compound & symmetry & case & theory & remark & heat of formation [eV/atom] & measured \\
\hline
LaYTi2O6 & P4/mmm & - & RPBE & doubtful: it includes the strain energy of another functional's geometry & -3.00 & - \\
B3As2Sb & Cc & - & DFT (PBE) & - & 0.15 & - \\
WCo$_3$PtFe$_3$ & P-4m2, tetragonal & - & DFT (r2SCAN) & doubtful: it includes the strain energy of another functional's geometry & 0.08 & - \\
Ni$_2$NCl & P-4m2, tetragonal & - & DFT (PBE) & doubtful: it includes the strain energy of another functional's geometry & 0.14 & - \\
trigonal GST-147 & - & - & DFT (PBEsol) & doubtful: it includes the strain energy of another functional's geometry & -0.11 & formation enthalpy = -135.32 kJ/mol (layered tetradymite-like, 298 K, silver-saturated, extrapolated from 455-505 K, EMF of galvanic cells) \\
WSiC$_2$ & P6$_3$mc, hexagonal & - & DFT (PBE) & - & 0.27 & - \\
AgAu$_4$Pd & P-6m2, hexagonal & - & PET-OMat-S (machine-learned potential) & - & -0.02 & - \\
LaMn$_3$F$_{15}$ & R3m, rhombohedral & - & PBE+U & - & -2.78 & - \\
ScP$_2$S$_4$Br & P4/mmm, tetragonal & - & SCAN & doubtful: it includes the strain energy of another functional's geometry & -0.52 & - \\
Ag$_2$B$_3$ & P6$_3$/mmc, hexagonal & - & PET-OMat-S (machine-learned potential) & - & 0.83 & - \\
Sr$_2$ZrPbO$_6$ & P4/mmm, tetragonal & - & DFT (LDA) & doubtful: it includes the strain energy of another functional's geometry & -2.78 & - \\
LaYCF & R3m, rhombohedral & - & DFT (PBEsol) & - & -1.56 & - \\
ZrSiC$_2$ & P6$_3$mc, hexagonal & - & DFT (r2SCAN) & doubtful: it includes the strain energy of another functional's geometry & -0.13 & - \\
Pb6SiC3 & R3m & - & PET-OMAD-S (machine-learned potential) & doubtful: it includes the strain energy of another functional's geometry & 0.73 & - \\
ordered GeS$_{1.25}$Te$_{0.25}$Se$_{0.5}$ & Cm, monoclinic & - & optB88-vdW & - & -0.21 & - \\
Y$_3$Sc$_4$N$_7$ & C2/m, monoclinic & C2/m-type order, 52% pairs of dissimilar atoms & DFT (r2SCAN) & - & -2.07 & - \\
Cu$_2$CeYSe$_4$ & C2/m, monoclinic & - & MACE-MPA-0 (machine-learned potential) & - & -1.15 & - \\
Sc$_2$GeHfO$_7$ & Cm, monoclinic & - & MACE-MPA-0 (machine-learned potential) & - & -3.16 & - \\
ZrSiGe$_2$ & P-4m2, tetragonal & - & DFT (PBEsol) & - & 0.31 & - \\
SnSi5Ge6 & Pmm2 & - & DFT (r2SCAN) & doubtful: it includes the strain energy of another functional's geometry & 0.04 & - \\
ordered SnW$_{0.5}$Mo$_{0.5}$S$_4$ & Pmm2, orthorhombic & - & DFT (LDA) & - & -0.57 & - \\
CsKAgAuCl$_6$ & F-43m, cubic & - & DFT (r2SCAN) & - & -1.23 & - \\
ordered In$_{0.5}$Ga$_{0.5}$Se & Pmn2$_1$, orthorhombic & - & rSCAN & doubtful: it includes the strain energy of another functional's geometry & -0.59 & - \\
Ag$_9$InSbBi & P3m1, trigonal & - & DFT (PBE) & - & 0.02 & - \\
RuCoNiSi$_6$ & I4mm, tetragonal & - & DFT (PBE) & - & -0.38 & - \\
W3Zr5Si6Ge2 & Pmm2 & - & DFT (LDA) & doubtful: it includes the strain energy of another functional's geometry & -0.32 & - \\
Pb$_2$MnS$_3$ & C2/m, monoclinic & - & DFT (PBE) & doubtful: it includes the strain energy of another functional's geometry & -0.48 & - \\
GeSi3O8 & P3m1 & - & DFT (r2SCAN) & doubtful: it includes the strain energy of another functional's geometry & -2.66 & - \\
Hg$_2$Mn$_3$O$_8$ & C2/m, monoclinic & - & DFT (PBE) & doubtful: it includes the strain energy of another functional's geometry & -1.22 & - \\
ordered Ga$_{0.8}$Al$_{0.2}$Sb & I-4, tetragonal & - & DFT (PBE) & - & -0.16 & - \\
Pr4Ni2GaGe4 & C2/m & - & DFT (PBE) & - & -0.72 & - \\
FeCo$_3$ & Cmmm, orthorhombic & - & WC & - & 0.03 & - \\